DFT results

Formula & Space group & Theory & Remark & Energy of formation [eV per atom] \\
\hline
ZrMoC$_2$ & R$\bar{3}$m, #166 & PET-OMAD-S (machine-learned potential) & - & -0.49 \\
MnZnTe$_2$ & P$\bar{4}$m2, #115 & WC & doubtful: it includes the strain energy of another functional's geometry & -0.11 \\